Computed values

- trigonal SnSi₁₁ (P3m1), -2.25% equibiaxial strain in (0001), other strain components zero: r2SCAN D(E) averaged from about 0.4 eV below to about 0.4 eV above E_F 0.069 states/eV per atom, average in-plane stress (tensile positive) -5.694 GPa
- orthorhombic TiTa₃Si₈ (C222), uniaxial ε_[010] = +2.4%, ε_⊥ = 0: LDA D(E) averaged from about 0.4 eV below to about 0.4 eV above E_F 0.322 states/eV per atom
- cubic Ni₄FeYSe₈ (F-43m), P = 3 GPa: PBEsol D(E) averaged from about 0.4 eV below to about 0.4 eV above E_F 0.706 states/eV per atom, spin polarisation near the Fermi level -19.02 %, largest single-site spin moment (m_max) 2.734 Bohr magnetons
- trigonal ordered SnS₀.₇₅Se₁.₂₅ (P3m1), at the lattice parameters of Mo₄S₃Se₅: rev-vdW-DF2 D(E) averaged from about 0.4 eV below to about 0.4 eV above E_F 0.641 states/eV per atom